At the r2SCAN ΔSCF level, O on P's site in zinc-blende InP (F-43m) (charge +1, atom: In with 1 O at 2.34 Å and 3 P at 2.57 Å, 2.3 Å from the defect) (remark: such values missed their lab check, which had only other elements; one k-point can split like atoms by about 0.3 eV) shows an In 3d XPS chemical shift relative to the defect-free host of 0.68 eV, an initial-state In 3d binding-energy shift with respect to the pristine crystal of 0.59 eV and a final-state term of the In 3d CLS (referenced to the defect-free bulk) of 0.09 eV.
According to r2SCAN ΔSCF, an In atom (with a share of the trapped electrons; neighbours O at 2.08, 2.13, 2.21 and 2.30 Å; nearest metal Zn at 2.96 Å; 1.92 Å from the defect) at an O vacancy (charge 0; the missing O was bonded to 2 In and 2 Zn; nearest metals Zn at 1.7 Å, In at 1.9 Å, In at 2.1 Å, Zn at 2.6 Å and Zn at 3.2 Å) in InGaZnO<sub>4</sub> quenched into the amorphous state at 270 K ps⁻¹ (remark: not checked against measurements; a learned potential made the glass) has a XPS chemical shift ΔE<sub>b</sub> of the In 3d level relative to its mean in the defect-free film of -0.22 eV.
At the r2SCAN ΔSCF level, an In atom (neighbours O at 2.08, 2.10, 2.14, 2.16 and 2.25 Å; nearest metal In at 3.16 Å; 2.79 Å from the defect) at interstitial H (charge +1; as a hydroxyl; nearest metals Zn at 2.4 Å, In at 2.8 Å, Zn at 2.8 Å, Zn at 2.8 Å and In at 2.9 Å) in amorphous In-Zn oxide (In:Zn = 1:5) (remark: not checked against measurements; a learned potential made the glass; includes a lasting rearrangement of the glass; without the cell's charged background, about 0.2 eV higher per unit of positive charge) shows a XPS chemical shift ΔE<sub>b</sub> of the In 3d level relative to its mean in the defect-free film of -0.05 eV.
According to HSE06 ΔSCF on r2SCAN geometries, an In atom (with a share of the trapped electrons; neighbours O at 2.13, 2.15, 2.18 and 2.59 Å; nearest metal In at 2.91 Å; 4.44 Å from the defect) at interstitial H (charge -1; as a hydroxyl; nearest metals Ga at 2.4 Å, In at 2.4 Å, Zn at 2.6 Å, In at 2.8 Å and In at 3.1 Å) in a-InGaZnO (In:Ga:Zn = 10:1:1) (remark: not checked against measurements; a learned potential made the glass; metals trap two of the electrons, and in HSE06 such forms are almost never as stable as charge +1; includes a lasting rearrangement of the glass; without the cell's charged background, about 0.2 eV higher per unit of positive charge) has a XPS chemical shift ΔE<sub>b</sub> of the In 3d level relative to its mean in the defect-free film of -0.24 eV.
At the LAK ΔSCF on r2SCAN geometries level, a random atom in amorphous In2O3 (defect-free) (remark: not checked against measurements; a learned potential made the glass) shows a mean In 3d binding energy of 8 sites minus that of all In atoms in the defect-free film of -0.02 eV, an In 3d core-level shift (CLS) from the mean In 3d BE of the defect-free film, minimum across 8 sites of -0.32 eV, a ΔBE(In 3d) relative to the In mean in the defect-free film (max of 8 sites) of 0.24 eV, an In 3d XPS BE shift variability between sites (1 SD, n = 8) of 0.19 eV, a mean O 1s binding energy of 32 sites minus that of all O atoms in the defect-free film of 0.02 eV and an O 1s core-level shift (CLS) from the mean O 1s BE of the defect-free film, minimum across 32 sites of -0.56 eV.
According to r2SCAN ΔSCF, an In atom (with a share of the trapped electrons; neighbours O at 2.15, 2.18, 2.19 and 2.20 Å; nearest metal In at 2.97 Å; 2.79 Å from the defect) at interstitial H (charge -1; as a hydroxyl; nearest metals In at 2.5 Å, In at 2.7 Å, In at 2.7 Å, In at 2.7 Å and In at 2.8 Å) in a-In-Ga-O (cation ratio In:Ga = 3:1) (remark: not checked against measurements; a learned potential made the glass; it may ionize in a larger cell; metals trap two of the electrons, and in HSE06 such forms are almost never as stable as charge +1; without the cell's charged background, about 0.2 eV higher per unit of positive charge) has a XPS chemical shift ΔE<sub>b</sub> of the In 3d level relative to its mean in the defect-free film of -0.61 eV.
According to HSE06 ΔSCF on r2SCAN geometries, an In atom (with a share of the trapped electrons; neighbours O at 2.09, 2.12, 2.19 and 2.53 Å; nearest metal In at 2.93 Å; 4.32 Å from the defect) at interstitial H (charge -1; as a hydroxyl; nearest metals Ga at 2.5 Å, Ga at 2.6 Å, In at 2.7 Å, In at 2.7 Å and In at 2.8 Å) in a-InGaZnO (In:Ga:Zn = 2:1:1) (remark: not checked against measurements; a learned potential made the glass; metals trap two of the electrons, and in HSE06 such forms are almost never as stable as charge +1; includes a lasting rearrangement of the glass; without the cell's charged background, about 0.2 eV higher per unit of positive charge) has a XPS chemical shift ΔE<sub>b</sub> of the In 3d level relative to its mean in the defect-free film of 0.18 eV.
According to r2SCAN ΔSCF, an In atom (with a share of the trapped electrons; neighbours O at 2.16, 2.23, 2.32 and 2.35 Å; nearest metal Ga at 2.79 Å; 4.42 Å from the defect) at interstitial H (charge -1; as a hydroxyl; nearest metals Zn at 2.5 Å, Zn at 2.5 Å, Zn at 2.5 Å, Ga at 3.2 Å and Ga at 3.2 Å) in a-InGaZnO (In:Ga:Zn = 1:2:1) (remark: not checked against measurements; a learned potential made the glass; metals trap two of the electrons, and in HSE06 such forms are almost never as stable as charge +1; includes a lasting rearrangement of the glass; without the cell's charged background, about 0.2 eV higher per unit of positive charge) has a XPS chemical shift ΔE<sub>b</sub> of the In 3d level relative to its mean in the defect-free film of -0.35 eV.
According to r2SCAN ΔSCF, an In atom (with a share of the trapped electrons; neighbours O at 2.16, 2.18, 2.25 and 2.38 Å; nearest metal Zn at 2.70 Å; 5.1 Å from the defect) at interstitial H (charge -1; as a hydroxyl; nearest metals In at 2.4 Å, In at 2.5 Å, Ga at 2.9 Å, Ga at 2.9 Å and In at 3.1 Å) in a-InGaZnO (In:Ga:Zn = 4:2:3) (remark: not checked against measurements; a learned potential made the glass; it may ionize in a larger cell; metals trap two of the electrons, and in HSE06 such forms are almost never as stable as charge +1; includes a lasting rearrangement of the glass; without the cell's charged background, about 0.2 eV higher per unit of positive charge) has a XPS chemical shift ΔE<sub>b</sub> of the In 3d level relative to its mean in the defect-free film of -0.83 eV.
According to LAK ΔSCF on r2SCAN geometries, an In atom (with a share of the trapped electrons; neighbours O at 2.15, 2.17 and 2.18 Å; nearest metal Zn at 2.67 Å; 4.34 Å from the defect) at interstitial H (charge -1; as a hydroxyl; nearest metals In at 2.6 Å, In at 2.7 Å, In at 2.7 Å, Zn at 2.8 Å and Ga at 2.9 Å) in amorphous In-Ga-Zn oxide (In:Ga:Zn = 5:1:6) (remark: not checked against measurements; a learned potential made the glass; metals trap two of the electrons, and in HSE06 such forms are almost never as stable as charge +1; includes a lasting rearrangement of the glass; without the cell's charged background, about 0.2 eV higher per unit of positive charge) has a XPS chemical shift ΔE<sub>b</sub> of the In 3d level relative to its mean in the defect-free film of -0.10 eV.
According to r2SCAN ΔSCF, an In atom (with a share of the trapped electrons; neighbours O at 2.09, 2.30 and 2.31 Å; nearest metal Zn at 2.66 Å; 1.48 Å from the defect) at an O vacancy (charge 0; the missing O was bonded to 2 In and 2 Zn; nearest metals In at 1.5 Å, Zn at 1.9 Å, In at 2.6 Å, Zn at 3.0 Å and Zn at 3.0 Å) in amorphous In-Zn oxide (In:Zn = 1:2) (remark: not checked against measurements; a learned potential made the glass) has a XPS chemical shift ΔE<sub>b</sub> of the In 3d level relative to its mean in the defect-free film of 0.15 eV.
According to LAK ΔSCF on r2SCAN geometries, an In atom (with a share of the trapped electrons; neighbours O at 2.03, 2.22, 2.24 and 2.27 Å; nearest metal Ga at 2.69 Å; 1.77 Å from the defect) at an O vacancy (charge 0; the missing O was bonded to 3 In and 1 Ga; nearest metals Ga at 1.4 Å, In at 1.8 Å, In at 2.3 Å, In at 2.9 Å and Ga at 3.7 Å) in a-InGaZnO (In:Ga:Zn = 3:2:1) (remark: not checked against measurements; a learned potential made the glass; the structure isn't a minimum in HSE06) has a XPS chemical shift ΔE<sub>b</sub> of the In 3d level relative to its mean in the defect-free film of -0.17 eV.
According to HSE06 ΔSCF on r2SCAN geometries, an In atom (with a share of the trapped electrons; neighbours O at 2.12, 2.17, 2.20 and 2.25 Å; nearest metal In at 2.87 Å; 2.12 Å from the defect) at an O vacancy holding one H (charge -1; as H on metal; the missing O was bonded to 3 In; nearest metals In at 2.1 Å, In at 2.1 Å, In at 2.2 Å, Ga at 3.3 Å and In at 3.3 Å) in a-InGaZnO (In:Ga:Zn = 2:1:2) (remark: not checked against measurements; a learned potential made the glass; metals trap two of the electrons, and in HSE06 such forms are almost never as stable as charge +1; without the cell's charged background, about 0.2 eV higher per unit of positive charge) has a XPS chemical shift ΔE<sub>b</sub> of the In 3d level relative to its mean in the defect-free film of -0.21 eV.
According to LAK ΔSCF on r2SCAN geometries, an In atom (neighbours O at 2.08, 2.09, 2.11, 2.13 and 2.16 Å; nearest metal Zn at 3.12 Å; 2.65 Å from the defect) at interstitial H (charge +1; as a hydroxyl; nearest metals Zn at 2.4 Å, In at 2.5 Å, Zn at 2.6 Å, In at 2.7 Å and Zn at 2.7 Å) in a-In-Zn-O (cation ratio In:Zn = 1:1) (remark: not checked against measurements; a learned potential made the glass; includes a lasting rearrangement of the glass; without the cell's charged background, about 0.2 eV higher per unit of positive charge) has a XPS chemical shift ΔE<sub>b</sub> of the In 3d level relative to its mean in the defect-free film of 0.16 eV.
According to HSE06 ΔSCF on r2SCAN geometries, an In atom (with a share of the trapped electrons; neighbours O at 2.12, 2.33 and 2.40 Å; H at 2.43 Å; nearest metal In at 2.84 Å; 1.89 Å from the defect) at an O vacancy holding one H (charge -1; as H on metal; the missing O was bonded to 3 In and 1 Zn; nearest metals In at 1.9 Å, Zn at 2.3 Å, In at 2.3 Å, In at 2.5 Å and In at 3.7 Å) in amorphous In-Ga-Zn oxide (In:Ga:Zn = 5:1:3) (remark: not checked against measurements; a learned potential made the glass; it may ionize in a larger cell; metals trap two of the electrons, and in HSE06 such forms are almost never as stable as charge +1; without the cell's charged background, about 0.2 eV higher per unit of positive charge) has a XPS chemical shift ΔE<sub>b</sub> of the In 3d level relative to its mean in the defect-free film of -0.40 eV.
At the r2SCAN ΔSCF level, an In atom (neighbours O at 2.07, 2.12, 2.15, 2.23 and 2.28 Å; nearest metal In at 3.28 Å; 3.01 Å from the defect) at an O vacancy (charge +2; the missing O was bonded to 3 In and 1 Zn; nearest metals Zn at 1.9 Å, In at 1.9 Å, In at 2.6 Å, In at 2.9 Å and In at 3.0 Å) in a-InGaZnO (In:Ga:Zn = 3:1:2) (remark: not checked against measurements; a learned potential made the glass; without the cell's charged background, about 0.2 eV higher per unit of positive charge) shows a XPS chemical shift ΔE<sub>b</sub> of the In 3d level relative to its mean in the defect-free film of 0.47 eV.